Q: What does BLYP give for Pd2Ni2GeSi3 (space group Pm, no. 6) (under biaxial strain of -1% in the (001) plane)?
A: The DOS near E_F (about ±0.2 eV) is 0.334 states/eV per atom.

Task: estimate the WC result for MoN (space group P63mc, no. 186) (remark: doubtful).
Answer: DOS near E_F (about ±0.2 eV) 0.710 states/eV per atom and avg. Fermi velocity v_F 3.788 10⁵ m/s

Task: estimate the PBE result for Mo2Ni3Ag3 (space group Pm) (+4.5% shear strain between [010] and [100]).
Answer: DOS near E_F (about ±0.2 eV) 0.844 states/eV per atom, strain energy 4.634 meV/atom and τ_shear 2.194 GPa

Q: What does PBEsol give for an atomically thin sheet of CdNiTiTe4?
A: The DOS near E_F (about ±0.2 eV) is 0.816 states/eV per atom and the largest local magnetic moment (spin contribution) is 0.006 Bohr magnetons.

Task: estimate the revTPSS result for SrHfBr2 (space group P-3m1, no. 164).
Answer: DOS near E_F (about ±0.2 eV) 0.455 states/eV per atom and avg. Fermi velocity v_F 3.055 10⁵ m/s

Q: What does LDA give for FeNiBP (space group Pm, no. 6) (at 2 GPa)?
A: The DOS near E_F (about ±0.2 eV) is 0.582 states/eV per atom.

Task: estimate the PBE result for W6Ag (space group Fmmm, no. 69) (under biaxial strain of +0.8% in the (100) plane).
Answer: DOS near E_F (about ±0.2 eV) 0.543 states/eV per atom and mean in-plane stress σ_∥ (positive = tensile) 3.129 GPa

Q: What does PBEsol give for Ti3Co3Ge2Si (space group P-62m, no. 189) (under biaxial strain of -1.5% in the (0001) plane)?
A: The DOS near E_F (about ±0.2 eV) is 0.734 states/eV per atom, the largest local magnetic moment (spin contribution) is 0.000 Bohr magnetons, the strain energy is 4.945 meV/atom and the mean in-plane stress σ_∥ (positive = tensile) is -4.438 GPa.